Simulation summary

rock-salt EuS by r2SCAN+rVV10 => zone-center transverse-optic mode frequency ω_TO 206 cm^-1 [expt.: zone-centre TO phonon = 186.5 cm⁻¹ (cubic, 2 K, IR measurement)]
Na₂Ti₃O₇ [P2₁/m] by PBE+D3 (remark: the highest polar mode's) => zone-center transverse-optic mode frequency ω_TO 891 cm^-1
rock-salt BaO [Fm-3m] by DFT-PBEsol => zone-center transverse-optic mode frequency ω_TO 77.3 cm^-1 [expt.: zone-centre TO phonon = 4.32 THz (rock salt, 300 K, inelastic neutron scattering)]
rock-salt MgS [Fm-3m] by r2SCAN+D3 => zone-center transverse-optic mode frequency ω_TO 250 cm^-1 [expt.: zone-centre TO phonon = 237 cm⁻¹ (NaCl type)]
cubic ZrO₂ [Fm-3m] by PBE+D3 => zone-center transverse-optic mode frequency ω_TO 237 cm^-1 [expt.: zone-centre TO phonon = 354 cm⁻¹ (fluorite)]
rock-salt EuTe by DFT-HSE06 => zone-center transverse-optic mode frequency ω_TO 101 cm^-1 [expt.: zone-centre TO phonon = 102.3 cm⁻¹ (IR measurements)]
wurtzite CdSe [P6₃mc] by revPBE (remark: the highest polar mode's) => zone-center transverse-optic mode frequency ω_TO 149 cm^-1 [expt.: zone-centre TO phonon = 20.6 meV (300 K)]
YbTe [Fm-3m] by optB86b-vdW => zone-center transverse-optic mode frequency ω_TO 121 cm^-1 [expt.: zone-centre TO phonon = 98 cm⁻¹ (IR)]
Rb2ZrF6 [P-3m1] by revPBE (remark: the highest polar mode's) => zone-center transverse-optic mode frequency ω_TO 458 cm^-1
tetragonal Na₃SbS₄ [P-42₁c] by revPBE+D3 (remark: the highest polar mode's) => zone-center transverse-optic mode frequency ω_TO 385 cm^-1
galena (PbS) [Fm-3m] by DFT-PBEsol => zone-center transverse-optic mode frequency ω_TO 72.3 cm^-1 [expt.: zone-centre TO phonon = 67 cm⁻¹ (NaCl type, 77 K)]
β-Bi₂Mo₂O₉ by revPBE (remark: the highest polar mode's) => zone-center transverse-optic mode frequency ω_TO 913 cm^-1
cubic Cu₃N by RPBE (remark: the highest polar mode's) => zone-center transverse-optic mode frequency ω_TO 596 cm^-1
rock-salt KBr [Fm-3m] by LAK => zone-center transverse-optic mode frequency ω_TO 128 cm^-1 [expt.: zone-centre TO phonon = 113 cm⁻¹ (infrared reflectivity oscillator fit)]
AlAs by PBE0 => zone-center transverse-optic mode frequency ω_TO 362 cm^-1 [expt.: zone-centre TO phonon = 364 cm⁻¹ (300 K)]
alpha-KLuW₂O₈ by DFT-r2SCAN (remark: the highest polar mode's) => zone-center transverse-optic mode frequency ω_TO 927 cm^-1
diamond (C) by AM05 => zone-center transverse-optic mode frequency ω_TO 1313 cm^-1, LO phonon frequency at Γ 1313 cm^-1 [expt.: zone-centre TO phonon = 1332 cm⁻¹ (diamond, 300 K, Raman), zone-centre LO phonon = 1332 cm⁻¹ (diamond)]
zircon-type LuVO₄ by B3LYP (remark: the highest polar mode's) => zone-center transverse-optic mode frequency ω_TO 812 cm^-1
zero-dimensional perovskite Cs₄PbBr₆ [R-3c] by r2SCAN0 (remark: the highest polar mode's) => zone-center transverse-optic mode frequency ω_TO 103 cm^-1
rock-salt NaBr by OFR2 => zone-center transverse-optic mode frequency ω_TO 147 cm^-1 [expt.: zone-centre TO phonon = 137 cm⁻¹ (NaCl type, infrared absorption)]
SbSeI [Pnma] by r2SCAN0 (remark: the highest polar mode's) => zone-center transverse-optic mode frequency ω_TO 237 cm^-1
perovskite KMgF₃ [Pm-3m] by revPBE+D3 (remark: the highest polar mode's) => zone-center transverse-optic mode frequency ω_TO 437 cm^-1
RbClO3 [R3m] by DFT-PBE (remark: the highest polar mode's) => zone-center transverse-optic mode frequency ω_TO 905 cm^-1
normal spinel MgAl₂O₄ by PBE0 (remark: the highest polar mode's) => zone-center transverse-optic mode frequency ω_TO 677 cm^-1